Computed values

MgSrF4 (I4_1/a) by r²SCAN => hole mass (in the ab plane) 11 m_e, hole mass (along c) 20 m_e
Ga2CuAsSe2 (I-4m2) by r²SCAN => hole mass (in the ab plane) 0.51 m_e, hole mass (along c) 0.73 m_e
Ac2CoPuO8 (P-1) by r2SCAN+U => hole mass (at 14° from the normal to the ac plane) 3.1 m_e, hole mass (at 6° from a) 5.4 m_e, hole mass (at 4° from the normal to the ab plane) 13 m_e
SnHfS3 (Pnma) by r2SCAN+rVV10 => hole mass (along a) 0.52 m_e, hole mass (along b) 0.80 m_e, hole mass (along c) 1.2 m_e
CoNb2O6 (C2/m) by r2SCAN+U => hole mass (at 12° from the normal to the bc plane) 2.5 m_e, hole mass (at 12° from c) 6.0 m_e, hole mass (along b) 11 m_e
ULaCs2Se4 (P2/m) by r2SCAN+rVV10 => hole mass (along a) 1.2 m_e, hole mass (along b) 5.0 m_e, hole mass (normal to the ab plane) 33 m_e
V2BiEuO8 (I-4m2) by r²SCAN => hole mass (in the ab plane) 2.6 m_e, hole mass (along c) 1.1 m_e
PtLa2BaTe5 (P4/mbm) by r2SCAN+rVV10 => hole mass (in the ab plane) 0.99 m_e, hole mass (along c) 6.0 m_e
Bi6PbTe10 (R-3m) by r2SCAN+rVV10 => hole mass (in the ab plane) 0.20 m_e, hole mass (along c) 1.2 m_e
Bi2Dy4S9 (Pnma) by r²SCAN => hole mass (along a) 0.81 m_e, hole mass (along c) 0.89 m_e, hole mass (along b) 2.2 m_e
SnRbH (P2_1/m) by r2SCAN+rVV10 => hole mass (at 12° from the normal to the ab plane) 0.46 m_e, hole mass (along b) 1.8 m_e, hole mass (at 12° from a) 5.1 m_e
C6H6LaNO8S (P-1) by r2SCAN+rVV10 => hole mass (at 5° from c) 7.3 m_e, hole mass (at 2° from a) 9.8 m_e
LiTlMnBr6 (P312) by r2SCAN+U+rVV10 => hole mass (in the ab plane) 1.2 m_e, hole mass (along c) 1.0 m_e
CoMgGd2O6 (R-3) by r2SCAN+U => hole mass (in the ab plane) 4.4 m_e, hole mass (along c) 0.71 m_e
C12H10Eu2O16 (P-1) by r2SCAN+rVV10 => hole mass (along a) 1.4 m_e, hole mass (at 15° from the normal to the ac plane) 28 m_e
C12H9Cl4NO (P-1) by r2SCAN+rVV10 => hole mass (along a) 14 m_e
KBH4 (R-3m) by r²SCAN => hole mass (in the ab plane) 4.4 m_e, hole mass (along c) 6.6 m_e
HfInCuS3 (Cmcm) by r²SCAN => hole mass (along c) 0.46 m_e, hole mass (along b) 0.52 m_e, hole mass (along a) 1.5 m_e
HgScBr3 (R-3) by r2SCAN+rVV10 => hole mass (in the ab plane) 0.64 m_e, hole mass (along c) 13 m_e
CuHo2KSe4 (Cmcm) by r2SCAN+rVV10 => hole mass (along a) 0.32 m_e, hole mass (along c) 1.2 m_e, hole mass (along b) 2.5 m_e
CuKO2 (Cmcm) by r²SCAN => hole mass (along c) 1.2 m_e, hole mass (along b) 11 m_e
Ce2RbCl6 (C2/c) by r2SCAN+U => hole mass (at 2° from c) 16 m_e, hole mass (along b) 28 m_e
Al4CdAs4Se (R3m) by r²SCAN => hole mass (in the ab plane) 0.54 m_e, hole mass (along c) 3.2 m_e
Al4CoB2O10 (P2_1/c) by r2SCAN+U => hole mass (along b) 7.8 m_e, hole mass (at 9° from the normal to the bc plane) 8.8 m_e, hole mass (at 9° from c) 13 m_e
AgCmS2 (P2_1/c) by r²SCAN => hole mass (at 8° from [10−1]) 0.67 m_e, hole mass (along b) 1.1 m_e, hole mass (at 6° from [101]) 4.2 m_e
WMoO6 (Amm2) by r²SCAN => hole mass (along c) 1.7 m_e, hole mass (along a) 1.7 m_e, hole mass (along b) 1.8 m_e
SrV10O15 (Cmce) by r2SCAN+U => hole mass (along c) 21 m_e
AuYBaTeSe2 (Cmcm) by r2SCAN+rVV10 => hole mass (along a) 0.23 m_e, hole mass (along c) 0.82 m_e, hole mass (along b) 22 m_e
Cs3NpSe4 (Cmmm) by r2SCAN+rVV10 => hole mass (along b) 0.85 m_e, hole mass (along c) 1.4 m_e, hole mass (along a) 1.9 m_e
Cr2Tl3NaO8 (P-3m1) by r²SCAN => hole mass (in the ab plane) 1.7 m_e, hole mass (along c) 1.0 m_e
Pr2(C2O4)3·6H2O (P21/c) by r2SCAN+rVV10 => hole mass (at 8° from [101]) 14 m_e, hole mass (at 7° from [10−1]) 33 m_e, hole mass (along b) 41 m_e
K2AsS3 (C2/m) by r2SCAN+rVV10 => hole mass (along b) 2.3 m_e, hole mass (at 8° from c) 2.7 m_e, hole mass (at 8° from the normal to the bc plane) 8.2 m_e